Computed values

- skippenite (Bi2Se2Te) (R-3m): PBE+D3(BJ) E_form -0.3 eV atom⁻¹; vs experimental value: formation enthalpy = -128 kJ/mol, or -0.265 eV/atom
- Cu3Au-type TiZn3: optB86b-vdW (remark: doubtful: it includes the strain energy of another functional's geometry) E_form -0.2 eV atom⁻¹
- normal spinel magnesium orthostannate: DFT-LDA E_form -2.4 eV atom⁻¹
- In6As4SbP (Cm): GGA-PBE E_form -0.2 eV atom⁻¹
- Hf3Nb5C5N3 (Amm2): GGA-PBE E_form -1.0 eV atom⁻¹
- AgCuAs2S2 (Pmn21): GGA-PBEsol E_form -0.1 eV atom⁻¹
- titanium(III) nitride (TiN): GGA-PBE (remark: doubtful: it includes the strain energy of another functional's geometry) E_form -1.9 eV atom⁻¹; vs experimental value: formation enthalpy = -336 kJ/mol, or -1.74 eV/atom (NaCl type, 298 K)
- ordered W0.5Mo0.5SSe (Pm), 2D form, thickness 1 layer: r2SCAN+rVV10 E_form -0.8 eV atom⁻¹
- Cu3ZnPd2 (P-3m1): GGA-PBEsol E_form -0.2 eV atom⁻¹
- Hf2P3I3 (Pm), sheet, 1 layer: PBE+D3(BJ) E_form -0.5 eV atom⁻¹
- FeNiSe2 (P-3m1): optB86b-vdW (remark: doubtful: it includes the strain energy of another functional's geometry) E_form -0.2 eV atom⁻¹
- In2SeS (R3m): PET-OMAD-S+D3(BJ) (machine-learned potential) E_form -0.5 eV atom⁻¹
- Mg4ZnO5 (Immm): RPBE (remark: doubtful: it includes the strain energy of another functional's geometry) E_form -2.3 eV atom⁻¹
- Na3BSe3 (C2/c): DFT-LDA E_form -0.8 eV atom⁻¹
- ScAgGe (P-62m): PET-MAD-S 1.6 (machine-learned potential) E_form -0.6 eV atom⁻¹
- Al5InN6 (C2/m): r²SCAN E_form -1.1 eV atom⁻¹